Calculated properties

A neutral missing Ca atom in Ca4Zn3In in I4/mmm (32-atom cell) was studied in r2SCAN, where its average outward displacement of the defect's nearest neighbors equals -0.140 Å and its maximum change in position of a host atom equals 1.522 Å.
A neutral Cu vacancy in Li3CuCl4 in R3m (32-atom cell) was studied in r2SCAN, where its average outward displacement of the defect's nearest neighbors equals 0.038 Å and its maximum change in position of a host atom equals 0.081 Å.
A neutral C vacancy (next to 2 Ta, 2 V and 2 W) in Ta5W2VC8 in Cm (48-atom cell) was studied in r2SCAN, where its average outward displacement of the defect's nearest neighbors equals 0.090 Å and its maximum change in position of a host atom equals 0.164 Å.
A neutral missing Sr atom in Sr3SbBr3 in Pm-3m (28-atom cell) was studied in r2SCAN, where its average outward displacement of the defect's nearest neighbors equals 0.111 Å and its maximum change in position of a host atom equals 0.150 Å.
A neutral Ti-on-Pt antisite in Ti2PtSi2 in P4/mbm (30-atom cell) was studied in r2SCAN, where its average outward displacement of the defect's nearest neighbors equals 0.001 Å and its maximum change in position of a host atom equals 0.058 Å.
A neutral missing O atom in Ca6Sn2O in Fm-3m (36-atom cell) was studied in r2SCAN, where its average outward displacement of the defect's nearest neighbors equals 0.080 Å and its maximum change in position of a host atom equals 0.080 Å.
A neutral missing vanadium atom in Ta2V3Ni in R-3m (24-atom cell) was studied in r2SCAN, where its average outward displacement of the defect's nearest neighbors equals -0.104 Å and its maximum change in position of a host atom equals 0.156 Å.
Within r2SCAN, a neutral missing Hf atom (14-fold site) in Hf2Zr2O in P4/mmm (40-atom cell) is found to have an average outward displacement of the defect's nearest neighbors of 0.059 Å and a maximum change in position of a host atom of 0.063 Å.
A neutral missing S atom (site 2 of 4) in Ag2AlAsS4 in P1 (32-atom cell) was studied in r2SCAN, where its average outward displacement of the defect's nearest neighbors equals -0.560 Å and its maximum change in position of a host atom equals 1.091 Å.
A neutral missing Bi atom in Ti6Bi2As in P31m (27-atom cell) was studied in r2SCAN, where its average outward displacement of the defect's nearest neighbors equals -0.078 Å and its maximum change in position of a host atom equals 0.271 Å.
Within r2SCAN, a neutral Ni vacancy (next to 8 Ni and 4 Pt) in FePt3Ni12 in I4/mmm (32-atom cell) is found to have an average outward displacement of the defect's nearest neighbors of -0.015 Å and a maximum change in position of a host atom of 0.049 Å.
Within r2SCAN, a neutral Mg vacancy (next to 10 Mg and 2 Zr) in Mg14ZrNi in P-6m2 (32-atom cell) is found to have an average outward displacement of the defect's nearest neighbors of -0.107 Å and a maximum change in position of a host atom of 0.829 Å.
Within r2SCAN, a neutral missing O atom (site 3 of 4) in CdZn3O4 in P21 (32-atom cell) is found to have an average outward displacement of the defect's nearest neighbors of -0.140 Å and a maximum change in position of a host atom of 0.538 Å.
Within r2SCAN, a neutral missing Y atom (next to 1 Ga, 3 Se and 2 Te) in Y4GaTeSe2 in P2/m (32-atom cell) is found to have an average outward displacement of the defect's nearest neighbors of -0.004 Å and a maximum change in position of a host atom of 0.199 Å.
A neutral missing As atom in Pd2AsSe in P21/c (32-atom cell) was studied in r2SCAN, where its average outward displacement of the defect's nearest neighbors equals 0.047 Å and its maximum change in position of a host atom equals 0.168 Å.
Within r2SCAN, a neutral Te-on-Se antisite in Zn5Se2Te3 in Imm2 (30-atom cell) is found to have an average outward displacement of the defect's nearest neighbors of 0.133 Å and a maximum change in position of a host atom of 0.150 Å.
A neutral missing Zn atom in Sc5Pd4Zn in P4/mmm (40-atom cell) was studied in r2SCAN, where its average outward displacement of the defect's nearest neighbors equals -0.073 Å and its maximum change in position of a host atom equals 0.203 Å.
A neutral W-on-Nb antisite in NbWCo4 in P-3m1 (36-atom cell) was studied in r2SCAN, where its average outward displacement of the defect's nearest neighbors equals -0.018 Å and its maximum change in position of a host atom equals 0.044 Å.
Within r2SCAN, a neutral Ge antisite on the Fe site in FeCo5Ge3 in P63/mcm (36-atom cell) is found to have an average outward displacement of the defect's nearest neighbors of 0.009 Å and a maximum change in position of a host atom of 0.120 Å.
A neutral vanadium antisite on the Cr site in Ti2V2CrC5 in R3m (40-atom cell) was studied in PBEsol, where its average outward displacement of the defect's nearest neighbors equals 0.015 Å and its maximum change in position of a host atom equals 0.121 Å.
A neutral missing Cs atom in Cs2TaOCl5 in I4mm (36-atom cell) was studied in r2SCAN, where its average outward displacement of the defect's nearest neighbors equals 0.064 Å and its maximum change in position of a host atom equals 0.256 Å.
Within r2SCAN, a neutral missing Pd atom (site 8 of 8) in Pd4Au2Ag in P1 (28-atom cell) is found to have an average outward displacement of the defect's nearest neighbors of -0.027 Å and a maximum change in position of a host atom of 0.064 Å.
Within PBEsol, a neutral Sn antisite on the Mg site in MgSn2 in R32 (24-atom cell) is found to have an average outward displacement of the defect's nearest neighbors of 0.017 Å and a maximum change in position of a host atom of 0.121 Å.
A neutral missing C atom (site 3 of 3) in Hf7TiC8 in C2/m (32-atom cell) was studied in r2SCAN, where its average outward displacement of the defect's nearest neighbors equals 0.074 Å and its maximum change in position of a host atom equals 0.096 Å.
A neutral Sc antisite on the Ag site in ScPtAg in P4/nmm (24-atom cell) was studied in r2SCAN, where its average outward displacement of the defect's nearest neighbors equals 0.017 Å and its maximum change in position of a host atom equals 0.251 Å.
Within r2SCAN, a neutral Rh antisite on the Ge site in YRhAl4Ge2 in R-3m (32-atom cell) is found to have an average outward displacement of the defect's nearest neighbors of -0.071 Å and a maximum change in position of a host atom of 0.079 Å.
Within r2SCAN, a neutral missing K atom in K2NaCoN6O12 in Fm-3 (44-atom cell) is found to have an average outward displacement of the defect's nearest neighbors of 0.082 Å and a maximum change in position of a host atom of 0.146 Å.
Within r2SCAN, a neutral Ga vacancy (next to 2 Ga, 5 Hf and 2 Zr) in HfZrGa2 in C2 (32-atom cell) is found to have an average outward displacement of the defect's nearest neighbors of -0.025 Å and a maximum change in position of a host atom of 0.073 Å.
A neutral missing Ga atom in NaIn2GaI4 in P2/m (32-atom cell) was studied in r2SCAN, where its average outward displacement of the defect's nearest neighbors equals 0.183 Å and its maximum change in position of a host atom equals 0.279 Å.
Within PBEsol, a neutral Zr antisite on the Fe site in CaZrFe4Si4 in P4/mmm (40-atom cell) is found to have an average outward displacement of the defect's nearest neighbors of 0.285 Å and a maximum change in position of a host atom of 0.312 Å.
Within r2SCAN, a neutral Si antisite on the Fe site in Fe2Co5Si in Pbam (32-atom cell) is found to have an average outward displacement of the defect's nearest neighbors of -0.014 Å and a maximum change in position of a host atom of 0.074 Å.
Within r2SCAN, a neutral Cu antisite on the Ir site (site 2 of 2) in Ti2Ir2CoCuAl2 in P-4m2 (32-atom cell) is found to have an average outward displacement of the defect's nearest neighbors of -0.007 Å and a maximum change in position of a host atom of 0.023 Å.